Computed values

A neutral P-on-Ga antisite defect in zinc-blende GaP (space group F-43m, #216) (32-atom supercell, Ga-rich conditions) was studied in PBE, where its defect formation energy equals 3.51 eV. Nb6SiC2N3 (space group Amm2, #38) was studied in PET-MAD-S 1.6 (machine-learned potential), where its shear modulus (Hill average) equals 126.6 GPa, its Young's modulus (Hill average) equals 323.2 GPa, its highest zone-centre vibration of the computed cell equals 641.1 cm⁻¹, its Poisson's ratio (Hill average) equals 0.276, its longitudinal speed of sound in a polycrystal equals 7.419 km/s and its transverse speed of sound in a polycrystal equals 4.124 km/s. A neutral Li vacancy in LiYS2 (space group R-3m, #166) (28-atom host supercell, chemical potentials taken from the elemental phases) was studied in r²SCAN (remark: doubtful: it includes the strain energy of another functional's geometry), where its defect formation energy equals 3.87 eV. Within optB86b-vdW, AgCuAl (space group Imm2, #44) is found to have a density of states within about 0.2 eV of the Fermi level of 0.225 states/eV per atom and a mean Fermi velocity of 10.93 10⁵ m/s. Within r²SCAN, ordered Al0.25In0.75 (space group I4/mmm, #139) is found to have a density of states within about 0.4 eV of the Fermi level of 0.403 states/eV per atom. Within MACE-MPA-0 (machine-learned potential), MgHfO3 (space group C2/m, #12) is found to have an energy of formation of -3.31 eV per atom. Within PBE, a (001)-oriented B20 CoGe surface (space group P213, #198) (9.1 Å thick film) is found to have a work function of 4.32 eV. Hg replacing B in zinc-blende BP (space group F-43m, #216) (1-in-27 replacement) was studied in PBEsol (remark: doubtful), where its net spin moment of the cell equals 0.399 μB and its largest spin moment on one atom equals 0.047 μB. a (100)-oriented ordered PtGe0.5Si0.5 surface (space group Pmn21, #31) (5.4 Å thick film) was studied in PBEsol, where its surface energy equals 1.53 J/m². A free-standing 2D crystal of NbMo2S6 (space group Cm, #8) (1 layer thick) was studied in LDA (remark: doubtful: it includes the strain energy of another functional's geometry), where its energy of formation equals -1.17 eV per atom. Within AM05, a (110)-oriented Nb2W3 surface (space group C2/m, #12) (8.5 Å thick film) is found to have a density of states within about 0.2 eV of the Fermi level of 0.679 states/eV per atom. Al replacing Zn in ZnN2O6 (space group Pa-3, #205) (1-in-4 replacement) was studied in PBE (remark: doubtful: it includes the strain energy of another functional's geometry), where its substitution energy equals -1.18 eV. Within HSE06@PBE, a sheet of HfZrSe4 (space group C2/m) (2 layers) is found to have a theoretical band gap of 1.29 eV. The (010) surface of SnPb2S3 (space group Immm) (8.8 Å film) was studied in HSEsol, where its theoretical smallest direct gap equals 0.997 eV. NiPd (space group P-3m1, #164) was studied in AM05, where its density of states within about 0.4 eV of the Fermi level equals 1.584 states/eV per atom, its spin polarisation near the Fermi level equals -50.82 % and its largest spin moment on one atom equals 0.762 μB. TaSi2 (space group I4/mmm, #139) was studied in PBEsol, where its lattice constant a equals 3.259 Å, its lattice constant c equals 8.168 Å, its density equals 9.078 g/cm³, its mean distance to the nearest neighbour equals 2.670 Å and its shortest distance between two atoms equals 2.663 Å. Experimentally, TaSi2 (P6222) has a density of 9.14 g/cm³ (given as specific gravity). Within WC, a neutral N interstitial in InGa3Al2N6 (space group P3m1) (36-atom cell) is found to have a net spin moment of the cell of 1 μB and a largest spin moment on one atom of 0.575 μB. Within SevenNet-l3i5 (machine-learned potential), Pt replacing Ni in NbNiSi (space group F-43m, #216) (1-in-8 replacement) is found to have a substitution energy of -0.78 eV. Within PBE, a (100)-oriented TaSiAs surface (space group P4/nmm, #129) (7.0 Å thick film) is found to have a work function of 4.48 eV. A neutral Ge-on-Sn antisite (4-fold site) in Sn2GeSiO8 (space group I-4) (24-atom cell, from the pure elements) was studied in SCAN (remark: doubtful: it includes the strain energy of another functional's geometry), where its defect formation energy equals 1.51 eV. Sn replacing Ta in HfTaNb2C4 (space group P4/mmm, #123) (1-in-4 replacement) was studied in PBE (remark: doubtful: it includes the strain energy of another functional's geometry), where its substitution energy equals 5.39 eV. Within LDA, Ga3AsSb2 (space group P3m1, #156) (+3% in-plane biaxial strain, (0001)-oriented (pseudocubic {111})) is found to have a lattice constant a of 4.308 Å and a lattice constant c of 10.10 Å. CdMgZn2S2Se2 (space group P2, #3) was studied in PBEsol, where its mean electron mass equals 0.14 electron masses. Within PET-OMat-S (machine-learned potential), Na3SbSeS3 (space group R3m, #160) is found to have a volume of 24.8 Å³ per atom. a (111)-oriented L12 YIn3 surface (10.7 Å thick film) was studied in PBE (remark: doubtful), where its density of states within about 0.2 eV of the Fermi level equals 0.525 states/eV per atom. Within PBE, Sr2CuO4 (space group I4/mmm, #139) (remark: doubtful) is found to have a density of states within about 0.4 eV of the Fermi level of 0.433 states/eV per atom. Within HSE06@PBE, Ba2CaB2O6 (space group C2/m, #12) is found to have a theoretical smallest direct gap of 6.007 eV. LuF3 (space group P-3m1) (under +1.2% of biaxial strain in the (0001) plane) was studied in PBE (remark: doubtful), where its theoretical widest gap near the Fermi level equals 7.341 eV and its theoretical gap between filled and empty levels equals 7.341 eV. Within PBEsol, NbPt2Si3 (space group Pmc21, #26) is found to have a density of states within about 0.4 eV of the Fermi level of 0.306 states/eV per atom. Within PET-OMat-S (machine-learned potential), LuLa (space group P-6m2, #187) is found to have an elastic constant C44 of 19.11 GPa, a Poisson's ratio (Hill average) of 0.255, a longitudinal speed of sound in a polycrystal of 2.758 km/s, a transverse speed of sound in a polycrystal of 1.582 km/s and an elastic Debye temperature of 162.4 K. A neutral Cr vacancy in CrSi2 (space group I4/mmm, #139) (27 atoms per supercell) was studied in PBE, where its mean outward shift of the defect site's first shell of neighbours equals -0.015 Å and its largest shift of a host atom equals 0.032 Å. Within LDA, a free-standing 2D crystal of FePS3 (space group C2/m, #12) (2L) is found to have a net moment of 0.70 μB per atom.